Within HSE06+D3(BJ), a neutral S vacancy (site 5 of 5) in Hf2Sn2S5Se3 (P3m1) (48-atom cell, from the pure elements) (remark: doubtful: it includes the strain energy of another functional's geometry) is found to have a ΔE_f of 5.02 eV.
Within r²SCAN, a neutral Cl vacancy in K2AgVCl6 (P-3m1) (30-atom cell, from the pure elements) (remark: doubtful: the reference from which the result counts may be unsound) is found to have a ΔE_f of 1.66 eV.
A neutral O interstitial in NaAlPO4F (C2/c) (48-atom cell, from the pure elements) was studied in TM (remark: doubtful: it includes the strain energy of another functional's geometry), where its ΔE_f equals 2.21 eV.
Within LDA, Mg_Pd× in cubic MgZrPdCu (F-43m, cubic) (relative to the pure elements, supercell of 32 atoms) (remark: doubtful: it includes the strain energy of another functional's geometry) is found to have a ΔE_f of 1.64 eV.